Simulation summary

We ran mBEEF on a (10-10) slab of Y3FeAl3Sn2 (#189) (film thickness 18.6 Å) (remark: doubtful: it includes the strain energy of another functional's geometry) and found that its surface energy per unit area is 1.12 J m⁻².

When a neutral Sb vacancy (next to 4 Ga) in Ga5Al2As5Sb2 (Cm) (42-atom cell, from the pure elements) is calculated with HSE06 (remark: doubtful: it includes the strain energy of another functional's geometry), the defect formation enthalpy ΔHf is 2.74 eV.

When a neutral vacancy on the Zn sublattice (site 4 of 4) in ordered Cd0.2Zn0.8Te (#8) (30-atom host supercell, chemical potentials taken from the elemental phases) is calculated with r2SCAN, the defect formation enthalpy ΔHf is 2.67 eV.

We ran r2SCAN on RhSbO4 (#14) (remark: doubtful) and found that its hole eff. mass (directional harmonic avg.) is 2.619 m₀.